PBEsol on r2SCAN geometries run on Si substituting for Ta in amorphous Ru₃₇Ta₃₇N₂₆, mean over sites (remark: not checked against measurements; a learned potential made the glass; only 2 sites gave a value; sites were chosen for an easy hop of the host's atom) finished: barrier to hop into a neighbouring Ta vacancy = 0.71 eV